DFT results

crystal, space group, system, functional, remark, result
BiCa₂NSr, Pmma, -, DFT-r2SCAN, -, net magnetization 0.0 μB per atom
Ag₂Ba₂NiO₂Se₂, I4/mmm, -, "r²SCAN linear response, Monte Carlo", -, Néel temperature from linear-response theory 125 K
Dy4MgBi5, P-3m1, -, DFT-r2SCAN, 4f moments left out, net magnetization 0.0 μB per atom
Mn2CoGe2, Pmma, -, DFT-r2SCAN, -, net magnetization 1.5 μB per atom
FeO₄Rb₅, Pmn2₁, -, DFT-r2SCAN, -, volumetric mass density 4.09 g/cm^3; atomization energy per atom 3.39 eV per atom
CrO₆Rb₃Sc₂, C2/m, compare: mixture, DFT-PBEsol, -, volume V from the PBE functional revised for solids (PBEsol) 13.75 A^3/atom; E_form at the PBEsol level -2.384 eV per atom; maximum local magnetic moment (PBEsol) 2.40 μ_B
O₆SrU₂, P3₁12, non-spin-polarized, DFT-r2SCAN, -, formation energy per atom -3.4 eV per atom
HfTe₅Th, P2₁/m, -, r²SCAN+rVV10, -, formation energy per atom -1.1 eV per atom
BaFe₂P₂, I4/mmm, -, DFT-PBE, -, volumetric mass density 5.76 g/cm^3; decomposition energy (negative if stable) -134 meV per atom; atomization energy per atom 4.58 eV per atom; DOS at E_F 0.53 per eV per atom
Cs₂MgSn₄, F4̄3m, -, DFT-HSE06, -, calculated minimum direct band gap 1.25 eV
LiPd2H2, P-3m1, -, DFT-PBEsol, -, formation energy per atom -0.4 eV per atom
B₄MnY, Pbam, -, DFT-r2SCAN, -, formation energy per atom -0.7 eV per atom
LiMnO₆Si₂, C2/c, -, r²SCAN+U+rVV10, -, cell volume per atom 10 A^3/atom
AuClTe₂, Cmcm, -, r²SCAN+D4, -, volumetric mass density 6.97 g/cm^3
LiMgP, R3̄m, -, LAK, -, formation energy per atom -0.9 eV per atom
N₅SiTh₂Y, P4/ncc, -, DFT-r2SCAN, -, cell volume per atom 14 A^3/atom